Calculated properties

r²SCAN predicts that Sc2S2Se (space group Immm) has a lattice parameter along the a axis of 3.767 Å, a b of 5.120 Å, a c-axis lattice parameter of 11.86 Å, a crystallographic density Dx of 3.382 g/cm³, a mean distance to the closest neighbouring atom of 2.594 Å and a shortest Sc–neighbor distance in the first coordination shell of 2.567 Å.
GGA-PBEsol gives Ag4V3 (space group P6/mmm) a density of states within about 0.2 eV of the Fermi energy of 0.687 states/eV per atom, a GH of 48.07 GPa, a Young's modulus E in the Hill approximation of 130.1 GPa, a C11 of 233.6 GPa, a C12 of 130.7 GPa and a C13 of 88.09 GPa.
PET-MAD-S 1.6+D3(BJ) (machine-learned potential) predicts that KBeP (space group P-6m2) has a C44 of 20.62 GPa, a Poisson's ratio (Hill) of 0.201, an isotropic aggregate VP of 6.768 km s⁻¹, a shear sound speed (polycrystalline) of 4.140 km s⁻¹ and an elastic-constant Debye temperature TD of 499.1 K.
PET-OMat-S (machine-learned potential) predicts that Be2MgAs2 (space group P-3m1) has a lowest optical phonon frequency at Γ (imaginary shown as negative) of 92.90 cm-1.
PET-OMat-S (machine-learned potential) predicts that Cu4AgTi (space group F-43m) has a GH of 63.31 GPa, a Young's modulus E in the Hill approximation of 163.7 GPa, a C11 of 205.8 GPa, a C12 of 94.42 GPa, a C44 of 68.96 GPa and a Poisson's ratio (Hill) of 0.293.
HSE gives Ag3TeSe3Br (space group R3m) an E_form of -0.2 eV/atom.
r²SCAN predicts that Ga2Al2N3As (space group P3m1) has a lowest optical phonon frequency at Γ (imaginary shown as negative) of 62.28 cm-1.
PET-OMat-S (machine-learned potential) predicts that CuAgGa4As2Te4 (space group C222) has a GH of 23.60 GPa, a Young's modulus E in the Hill approximation of 60.84 GPa, a maximum zone-centre vibrational frequency of the computational cell of 232.8 cm-1, a ΔH_mix relative to CuGa2AsTe2 (I-4m2) and AgGa2AsTe2 (I-4m2) of 5.206 meV per atom, a Poisson's ratio (Hill) of 0.289 and an isotropic aggregate VP of 3.795 km s⁻¹.
N12-SX predicts that Sc2PdAg (space group Fm-3m) has a calculated band gap of 0.0 eV.
HSE predicts that Pt3NiBa8 (space group R-3m) has a volume per atom of 46 Å³ per atom.
MACE-MPA-0 (machine-learned potential) predicts that Zn2CuHf3 (space group P4/mmm) has a volume per atom of 18 Å³ per atom.
WC predicts that ZnCuPtSc (space group F-43m) has a density of states within about 0.2 eV of the Fermi energy of 0.505 states/eV per atom and an average vF of 6.359 10⁵ m/s.
HSE12s gives Bi2CdBa2 (space group Cmc21) a calculated minimum direct energy gap of 0.456 eV and an orientationally averaged effective hole mass (harmonic average) of 0.165 m0.
GGA-PBEsol gives BiBaBO4 (space group C2/m) a bulk elastic modulus of 52 GPa.
PET-OMat-S (machine-learned potential) gives Mo2Ta2CN (space group Imm2) (remark: without LO-TO splitting) a maximum zone-center phonon frequency (no LO-TO splitting) of 640 cm-1.
r²SCAN predicts that In3MgBa2 (space group Cm) (+1.5% equibiaxial strain in (001), other strain components zero) has a density of states within about 0.2 eV of the Fermi energy of 0.492 states/eV per atom, an energy difference ΔE with respect to the unstrained lattice of 3.643 meV per atom and a mean in-plane normal stress in the tension-positive convention of 1.118 GPa.